Computed values

| Formula | Theory | Remark | Adsorption Gibbs free energy ΔG_ads(T, p) at T = 200 °C and p = 10 Pa, harmonic approximation [eV] | Adsorption Gibbs free energy ΔG_ads(T, p) at T = 300 °C and p = 10 Pa, harmonic approximation [eV] | Adsorption Gibbs free energy ΔG_ads(T, p) at T = 400 °C and p = 10 Pa, harmonic approximation [eV] |
|---|---|---|---|---|---|
| CH3I on Mo(111) | RPBE//rev-vdW-DF2 | the same calculation in rev-vdW-DF2 missed its lab check on binding energies | 0.66 | 0.87 | 1.09 |
| cyclic CH2CH2CH2CH2CH2CH2 adsorbed on the Si-terminated (10-11) surface of hexagonal MoSi2 | rev-vdW-DF2 | this method missed its lab check on binding energies | 0.63 | 0.84 | 1.06 |